Simulation summary

MgAl2O4 [R3m] | HSE06 hybrid DFT | calculated band gap E<sub>g</sub> 6.49 eV
Mg2ZrSnO6 [R3] | r2SCAN shifted to the HSE06 gap | refractive index extrapolated to infinite wavelength 1.90 | electronic part of the relative permittivity (ε<sub>el</sub>) 3.60 | refractive index n (λ = 589 nm) 1.93 | birefringence Δn at long wavelengths 0.036 | birefringence at 589 nm 0.039 | Abbe number 43